Calculated properties

| compound | space group | theory | result |
|---|---|---|---|
| Y2CBr2 | No. 164 | r²SCAN+rVV10 | largest principal effective mass of holes 27.65 m0; energy separation between the highest and second-highest valence bands at the VBM k-point 0.00 eV; smallest vertical gap to the next band up among states near the conduction band edge 3.23 eV; minimum VB1–VB2 splitting over states near the VBM 0.00 eV; energy separation between the CBM and the opposite-spin conduction band edge 0.00 eV; absolute VBM offset between spin channels 0.00 eV |
| CsPdCl3 | No. 72 | DFT-r2SCAN | volume per atom 31.8 Å³/atom |